DFT results

| Compound | Symmetry | Case | Method | E_vac − EF [eV] |
|---|---|---|---|---|
| rhombohedral La₃Y₂(0001) slab | R-3m | thickness t = 14.6 Å | GGA-PBEsol | 3.16 |